crystal; system; theory; remark; result
amorphous oxide with a metal composition of In:Ga:Zn = 3:2:1; "O atom (neighbours Ga at 1.90 Å (which has 4 O), Ga at 1.94 Å (3 O), Zn at 2.09 Å (4 O), In at 2.12 Å (6 O); 2.84 Å from the defect) at an O vacancy holding one H (charge -1; as H on metal; the missing O was bonded to 1 In, 1 Ga and 1 Zn; nearest metals In at 1.7 Å, Ga at 1.8 Å, Ga at 2.7 Å, Ga at 3.1 Å and In at 3.7 Å)"; HSE06 ΔSCF on r²SCAN geometries; "not checked against measurements; a learned potential made the glass; metals trap two of the electrons, and in HSE06 such forms are almost never as stable as charge +1; includes a lasting rearrangement of the glass; without the cell's charged background, about 0.2 eV higher per unit of positive charge"; ΔEB(O 1s) with respect to the pristine-film O average 0.77 eV
bare (111) surface of cubic bixbyite In2O3; "O atom (in CHO2; bonded to C, and to In of the surface; one of 2 alike) of reacted HCOOH (split into CHO2 (on In) and H (on O)), areal coverage of 0.56 per square nanometer"; PBEsol ΔSCF on r²SCAN+rVV10 geometries; "not checked against measurements; other products may be lower"; O 1s XPS chemical shift referenced to the O atom bonded to C in the free HCOOH molecule -1.65 eV